Computed values

When the reaction [C6H14Si]H* + RuO4 → [C6H14Si]ORuO2(OH)* at a full inhibitor layer of butyl(dimethylamino)dimethylsilane (bound by SiMe2(nBu)(NMe2) + H* → SiC6H15* + C2H7N; 2.1 per nm²), less one molecule per cell, on amorphous SiO2 with 4.1 OH/nm² (surface cell area 1.45 nm²) is calculated with rev-vdW-DF2//r2SCAN+rVV10 (remark: not checked against measurements; one patch of a glass that a learned potential made; the slab has a lower form), the transition-state energy relative to the separated reactants is 0.66 eV, the energy barrier with respect to the adsorbed state is 1.05 eV and the energy change of reaction from isolated reactants to adsorbed products is -0.81 eV.